DFT results

Formula	System	Method	Remark	Vibrational frequency of F in the fixed host (lower of two modes across the path) [cm⁻¹]	Vibrational frequency of F in the fixed host (higher of two modes across the path) [cm⁻¹]
the transition state for diffusion of F into the Ni/Si-terminated NiSi(010) surface	axes b < a < c, the most weakly bound atom of an adsorbed layer of 5.2 F atoms/nm² (3 per cell), with the others left on the surface, between its most stable site up to 2.15 Å deep and that 2.15 to 4.3 Å deep	rev-vdW-DF2	a whole plane shifted sideways, so it may depend on the slab's size	214	499
the transition state for diffusion of F into the Cu(111) surface	the most weakly bound atom of an adsorbed layer of 5.9 F atoms/nm² (3 per cell), with the others left on the surface, between its most stable site up to 2.15 Å deep and that 2.15 to 4.3 Å deep	rev-vdW-DF2	rough, as the saddle is mainly a motion of other atoms; the saddle leads to a state with a displaced host atom	203	314
the transition state for diffusion of F into the Si/Ti-terminated Ti5Si3(0001) surface	the most weakly bound atom of an adsorbed layer of 10.4 F atoms/nm² (5 per cell), with the others left on the surface, between its most stable site up to 2.15 Å deep and that 2.15 to 4.3 Å deep	rev-vdW-DF2	-	434	436